Compound	Space group	System	Functional	Result
GaIn₂Sb₃	Cc	(010) biaxial strain, ε = +0.5%	GGA-PBE	strain energy per atom 0.360 meV/atom; average in-plane stress (σxx + σyy)/2 (tensile > 0) 0.374 GPa
wurtzite BP	-	uniaxial strain ε = +1.5% along [11-20]	MACE-MPA-0 (machine-learned potential)	strain energy per atom 2.148 meV/atom; uniaxial tensile stress (negative in compression) 3.852 GPa
Al₂AsInSb₂	P3m1	-	PET-OMAD-S (machine-learned potential)	softest optical mode frequency at q = 0 (negative if unstable) 38.92 1/cm
Ti3CoPd2Ge3	Amm2	-	optB88-vdW	near-Fermi-level density of states (DOS, window half-width ≈ 0.2 eV) 0.789 states/eV per atom
MgSrTe₂	P4/mmm	-	GGA-PBEsol	B0 40 GPa
HSi₃	-	two-dimensional crystal, biaxial in-plane strain ε = +2%	HSE	calculated direct band gap 1.870 eV
AlLa₂O₆Ru	P4/mmm	under 1.5 GPa	WC	near-Fermi-level density of states (DOS, window half-width ≈ 0.2 eV) 0.344 states/eV per atom
O₄Y₂Zn	R3m	-	GGA-PBE	V/N 14.8 Å3/atom